Formula & Symmetry & System & Method & Remark & Result \\
\hline
non-crystalline Ga-Zn oxide of metal composition Ga:Zn = 1:1 & - & O atom (bonded to 2 Ga and 1 Zn; 3.32 Å from the defect) at an O vacancy holding two H (charge 0; as two H on metals; the missing O was bonded to 1 Ga and 2 Zn; nearest metals Ga at 1.8 Å, Zn at 2.0 Å, Zn at 2.1 Å, Zn at 2.8 Å and Zn at 3.7 Å) & LAK on r²SCAN geometries & such values missed their lab check; a learned potential made the glass & electric quadrupole coupling constant C_Q of the O-17 nucleus -4.20 MHz \\
cubic yttrium oxide & Ia$\bar{3}$ & native O interstitial paired with a Zr substitutional on Y, charge -1, on the Y site with 6 O at 2.25 to 2.33 Å, atom: O with 1 Zr at 2.06 Å, 3 Y at 2.26 to 2.29 Å and 4 O at 2.51 to 2.65 Å, part of the defect & HSE06 ΔSCF on r²SCAN geometries & such values missed their lab check & O 1s core-level binding energy shift from the defect-free crystal -0.74 eV \\
bare Ir(111) substrate & - & ordered monolayer of the carboxylic acid C12H22O2 (R-COOH → RCOO* + ½ H2, R = undec-10-enyl), surface density 4.49 molecules per nm², 2 in each cell & BEEF-vdW on rev-vdW-DF2 geometries & this kind of calculation missed its lab check; such changes were mostly too negative & work function change upon coating -1.66 eV \\
wurtzite GaN & P63mc & Re on Ga's site, charge +1, spin 1/2, about Cs symmetry, nucleus: Ga with 4 N at 1.93 to 1.98 Å, 3.28 Å from the atom with the most spin, mean of 2 alike & HSE & - & e²qQ/h for ⁶⁹Ga 11.6 MHz; η$_{EFG}$ 0.24; net spin within the atom's Voronoi cell 0.007 electrons; s-orbital spin population in the atom's PAW sphere 0.003 electrons; p-projected spin magnetization within the atom's PAW sphere 0.005 electrons \\
reaction Ti(C6H6)2* → Ti(cyclo[CCHCHCHCHCH])(C6H6)* + H* on N/Ti-terminated TiN(100) & - & - & r²SCAN+rVV10//rev-vdW-DF2 & this method puts whole depositions too far uphill & energy of reaction with all species adsorbed separately -0.14 eV \\
non-crystalline In-Ga oxide of metal composition In:Ga = 2:1 & - & Ga atom (with a share of the trapped electrons; neighbours O at 1.90, 1.90 and 1.91 Å; nearest metal In at 2.76 Å; 1.7 Å from the defect) at an O vacancy holding one H (charge -1; as H on metal; the missing O was bonded to 1 In and 2 Ga; nearest metals Ga at 1.7 Å, Ga at 1.9 Å, In at 1.9 Å, In at 3.2 Å and In at 3.3 Å) & LAK on r²SCAN geometries & such values missed their lab check; a learned potential made the glass; it may ionize in a larger cell; metals trap two of the electrons, and in HSE06 such forms are almost never as stable as charge +1 & quadrupole interaction constant C_Q of the ⁷¹Ga nucleus 17.0 MHz; quadrupolar asymmetry 0.78 \\
the second intermediate in the aqueous cleavage of the Si-N bond of Si(OSiH3)2(NH2)-NHSiH3 (a cluster model of silicon oxynitride) by two HF & - & 3 further explicit waters, etchant at 1 mol/L, its parts already together, associative path; at this point: adduct & B3LYP-D4/C-PCM & - & Si-N bond distance (bond to the leaving group) 1.839 Å; new Si–F bond length 1.719 Å; angle between the newly formed bond and the leaving-group bond 88 degrees \\
bare Mo(110) & - & C atom (bonded to H and 2 C, and to 3 Mo of the surface; one of 2 alike) of intact adsorbed Mo(C6H6)2, coverage 0.89 per nm² & r²SCAN+rVV10 & partly dissociated, with a bond stretched by over 18% & length of the C–H bond 1.11 Å; lower end of the C–C bond-length range 1.48 Å; largest bond length d(C–C) 1.52 Å; minimum C–Mo bond distance to the substrate 2.46 Å; maximum C–Mo bond distance to the substrate 2.52 Å; height above the topmost non-hydrogen atom of the adsorbate-free surface 1.9 Å \\
β-Si$_3$N$_4$(0001) with surface densities of 6.0 nm⁻² for NH$_2$ and 6.0 nm⁻² for NH & - & band of the rock of NH2 bonded to Si (mixed with the Si-N stretch of NH2 bonded to Si; motion of the slab's own bonds; the higher in wavenumber of 2 such; 5 modes per cell) at the reacting site before the step N-MoF5* + NH3 → N-MoF4(NH2)* + HF (earlier: MoF6 binds at N-H and loses F as HF; one surface proton had also moved), in-plane cell area of 1.5 nm² & r²SCAN+rVV10 & such values missed their lab check in r2SCAN+rVV10 & intensity-weighted average harmonic wavenumber 869 cm⁻¹; ω$_{harm}$ (D in place of H) 713 cm⁻¹ \\
decomposition of Al(CH$_3$)$_2$Cl* to Al(CH$_3$)Cl* + CH$_3$* on PF$_3$-covered Al/Co-terminated CoAl(110) at 3.3 PF$_3$/nm² & - & in-plane cell area 0.91 nm² & rev-vdW-DF2 & - & length of the breaking Al-C bond in the transition state 2.17 Å; transition-state imaginary-mode wavenumber with immobile slab atoms, sign dropped 81 cm⁻¹; net charge on the adsorbate at the saddle point (Bader partitioning) 0.02 e; zero-point vibrational energy correction to the forward reaction barrier 0.00 eV \\
ligand exchange Ni(acac)2 + SiCl$_4$ → Ni(acac)Cl + SiCl$_3$OC(CH$_3$)(CHC(CH$_3$)(O)) in the gas phase & - & acac: acetylacetonate & ωB97X-D3(BJ) & - & d(Ni–Cl) of the new bond in the first product 2.12 Å; Mayer's bond order for the new nickel-chlorine bond in the first-listed product 1.01; Hirshfeld charge q(Ni) in the first product 0.41 e; length of the newly formed Si–O bond in the second product 1.72 Å; Si-O Mayer BO (bond formed, product 2) 1.65; net charge on Si in the second product from Hirshfeld population analysis 0.38 e \\
gaseous Co(NH2NH)(EtCp) & - & - & r²SCAN-D4//ωB97X-D3(BJ) & - & energy of the quartet relative to the doublet 53.9 kJ/mol \\